Computed values

TiCrRhGa [F-43m] / r2SCAN / imaginary part of the interband dielectric function at 3 eV 22 / imaginary part of the interband dielectric function at 5 eV 9.8
ThPt₂Si₂ [#129] / r2SCAN / imaginary part of the interband dielectric function at 3 eV 15 / imaginary part of the interband dielectric function at 5 eV 10
LaMgPt [#189] / r2SCAN / imaginary part of the interband dielectric function at 0.5 eV 81 / imaginary part of the interband dielectric function at 0.75 eV 45 / imaginary part of the interband dielectric function at 1 eV 37 / imaginary part of the interband dielectric function at 1.25 eV 28 / imaginary part of the interband dielectric function at 1.5 eV 17 / imaginary part of the interband dielectric function at 2 eV 16
MgPd₈Sn₂ [#71] / r2SCAN / imaginary part of the interband dielectric function at 3 eV 9.3 / imaginary part of the interband dielectric function at 5 eV 5.3
La6PdAg [I4/mmm] / r2SCAN / imaginary part of the interband dielectric function at 0.5 eV 65 / imaginary part of the interband dielectric function at 0.75 eV 46 / imaginary part of the interband dielectric function at 1 eV 40 / imaginary part of the interband dielectric function at 1.25 eV 40 / imaginary part of the interband dielectric function at 1.5 eV 31 / imaginary part of the interband dielectric function at 2 eV 19
Ba₂ScZn₃Sn₄ [#115] / r2SCAN / imaginary part of the interband dielectric function at 3 eV 17 / imaginary part of the interband dielectric function at 5 eV 5.4
Mo₁₂AlGe₃ [#47] / r2SCAN / imaginary part of the interband dielectric function at 3 eV 25 / imaginary part of the interband dielectric function at 5 eV 12
Pd₈InTe₂ [#12] / r2SCAN / imaginary part of the interband dielectric function at 0.5 eV 55 / imaginary part of the interband dielectric function at 0.75 eV 38 / imaginary part of the interband dielectric function at 1 eV 38 / imaginary part of the interband dielectric function at 1.25 eV 38 / imaginary part of the interband dielectric function at 1.5 eV 33 / imaginary part of the interband dielectric function at 2 eV 21
Sc2ZrPd5 [Pbam] / r2SCAN / imaginary part of the interband dielectric function at 0.5 eV 82 / imaginary part of the interband dielectric function at 0.75 eV 45 / imaginary part of the interband dielectric function at 1 eV 31 / imaginary part of the interband dielectric function at 1.25 eV 25 / imaginary part of the interband dielectric function at 1.5 eV 21 / imaginary part of the interband dielectric function at 2 eV 16
MgRh₄Ir₃ [#12] / r2SCAN / imaginary part of the interband dielectric function at 0.5 eV 185 / imaginary part of the interband dielectric function at 0.75 eV 127 / imaginary part of the interband dielectric function at 1 eV 92 / imaginary part of the interband dielectric function at 1.25 eV 67 / imaginary part of the interband dielectric function at 1.5 eV 49 / imaginary part of the interband dielectric function at 2 eV 31
Mg3ZrCu4 [R-3m] / r2SCAN / imaginary part of the interband dielectric function at 0.5 eV 82 / imaginary part of the interband dielectric function at 0.75 eV 63 / imaginary part of the interband dielectric function at 1 eV 47 / imaginary part of the interband dielectric function at 1.25 eV 32 / imaginary part of the interband dielectric function at 1.5 eV 21 / imaginary part of the interband dielectric function at 2 eV 14
Zr₅Si₃B [#193] / r2SCAN / imaginary part of the interband dielectric function at 3 eV 16 / imaginary part of the interband dielectric function at 5 eV 12
Sc₃RhIn₂GaGe₂ [#38] / r2SCAN / imaginary part of the interband dielectric function at 0.5 eV 17 / imaginary part of the interband dielectric function at 0.75 eV 10 / imaginary part of the interband dielectric function at 1 eV 18 / imaginary part of the interband dielectric function at 1.25 eV 20 / imaginary part of the interband dielectric function at 1.5 eV 22 / imaginary part of the interband dielectric function at 2 eV 19
IrIn₃F [#65] / r2SCAN+rVV10 / imaginary part of the interband dielectric function at 3 eV 5.9 / imaginary part of the interband dielectric function at 5 eV 6.4
CaAg₆Au₆ [#71] / r2SCAN / imaginary part of the interband dielectric function at 0.5 eV 79 / imaginary part of the interband dielectric function at 0.75 eV 43 / imaginary part of the interband dielectric function at 1 eV 28 / imaginary part of the interband dielectric function at 1.25 eV 20 / imaginary part of the interband dielectric function at 1.5 eV 12 / imaginary part of the interband dielectric function at 2 eV 6.0
La4Pd2Au5 [P2/m] / r2SCAN / imaginary part of the interband dielectric function at 3 eV 11 / imaginary part of the interband dielectric function at 5 eV 7.4
TiNiPdAu [#119] / r2SCAN / imaginary part of the interband dielectric function at 0.5 eV 2.1 / imaginary part of the interband dielectric function at 0.75 eV 8.3 / imaginary part of the interband dielectric function at 1 eV 19 / imaginary part of the interband dielectric function at 1.25 eV 32 / imaginary part of the interband dielectric function at 1.5 eV 31 / imaginary part of the interband dielectric function at 2 eV 28
TiNbB₄ [#191] / r2SCAN / imaginary part of the interband dielectric function at 0.5 eV 41 / imaginary part of the interband dielectric function at 0.75 eV 26 / imaginary part of the interband dielectric function at 1 eV 27 / imaginary part of the interband dielectric function at 1.25 eV 24 / imaginary part of the interband dielectric function at 1.5 eV 18 / imaginary part of the interband dielectric function at 2 eV 15
Ta₃Mo₁₃ [#38] / r2SCAN / imaginary part of the interband dielectric function at 3 eV 22 / imaginary part of the interband dielectric function at 5 eV 19
W₃IrB₃ [#63] / r2SCAN / imaginary part of the interband dielectric function at 0.5 eV 80 / imaginary part of the interband dielectric function at 0.75 eV 60 / imaginary part of the interband dielectric function at 1 eV 52 / imaginary part of the interband dielectric function at 1.25 eV 46 / imaginary part of the interband dielectric function at 1.5 eV 36 / imaginary part of the interband dielectric function at 2 eV 30
HfIrGa₂ [#63] / r2SCAN / imaginary part of the interband dielectric function at 0.5 eV 37 / imaginary part of the interband dielectric function at 0.75 eV 23 / imaginary part of the interband dielectric function at 1 eV 25 / imaginary part of the interband dielectric function at 1.25 eV 21 / imaginary part of the interband dielectric function at 1.5 eV 22 / imaginary part of the interband dielectric function at 2 eV 20
Ag₉In₂Bi [#123] / r2SCAN / imaginary part of the interband dielectric function at 0.5 eV 109 / imaginary part of the interband dielectric function at 0.75 eV 54 / imaginary part of the interband dielectric function at 1 eV 37 / imaginary part of the interband dielectric function at 1.25 eV 28 / imaginary part of the interband dielectric function at 1.5 eV 19 / imaginary part of the interband dielectric function at 2 eV 9.7
MgV₄AlC₂ [#187] / r2SCAN / imaginary part of the interband dielectric function at 3 eV 14 / imaginary part of the interband dielectric function at 5 eV 13
LaBi₃ [#63] / r2SCAN+rVV10 / imaginary part of the interband dielectric function at 3 eV 12 / imaginary part of the interband dielectric function at 5 eV 6.1
MoGaAl₄ [#36] / r2SCAN / imaginary part of the interband dielectric function at 3 eV 28 / imaginary part of the interband dielectric function at 5 eV 13
YFeAl₂ [#63] / r2SCAN / imaginary part of the interband dielectric function at 3 eV 12 / imaginary part of the interband dielectric function at 5 eV 8.5
MgZrNiPt [#216] / r2SCAN / imaginary part of the interband dielectric function at 0.5 eV 175 / imaginary part of the interband dielectric function at 0.75 eV 80 / imaginary part of the interband dielectric function at 1 eV 28 / imaginary part of the interband dielectric function at 1.25 eV 14 / imaginary part of the interband dielectric function at 1.5 eV 11 / imaginary part of the interband dielectric function at 2 eV 10
MoNi [Cmcm] / r2SCAN / imaginary part of the interband dielectric function at 0.5 eV 75 / imaginary part of the interband dielectric function at 0.75 eV 68 / imaginary part of the interband dielectric function at 1 eV 47 / imaginary part of the interband dielectric function at 1.25 eV 41 / imaginary part of the interband dielectric function at 1.5 eV 38 / imaginary part of the interband dielectric function at 2 eV 39
Sc₂TiCo₃ [#65] / r2SCAN / imaginary part of the interband dielectric function at 3 eV 18 / imaginary part of the interband dielectric function at 5 eV 9.4
SrCaSi [#189] / r2SCAN / imaginary part of the interband dielectric function at 0.5 eV 4.2 / imaginary part of the interband dielectric function at 0.75 eV 2.9 / imaginary part of the interband dielectric function at 1 eV 1.9 / imaginary part of the interband dielectric function at 1.25 eV 4.2 / imaginary part of the interband dielectric function at 1.5 eV 12 / imaginary part of the interband dielectric function at 2 eV 21
YPtGa3 [I4mm] / r2SCAN / imaginary part of the interband dielectric function at 0.5 eV 38 / imaginary part of the interband dielectric function at 0.75 eV 50 / imaginary part of the interband dielectric function at 1 eV 38 / imaginary part of the interband dielectric function at 1.25 eV 25 / imaginary part of the interband dielectric function at 1.5 eV 25 / imaginary part of the interband dielectric function at 2 eV 23
Ni₂IrZn₃ [#164] / r2SCAN / imaginary part of the interband dielectric function at 0.5 eV 47 / imaginary part of the interband dielectric function at 0.75 eV 42 / imaginary part of the interband dielectric function at 1 eV 36 / imaginary part of the interband dielectric function at 1.25 eV 31 / imaginary part of the interband dielectric function at 1.5 eV 28 / imaginary part of the interband dielectric function at 2 eV 18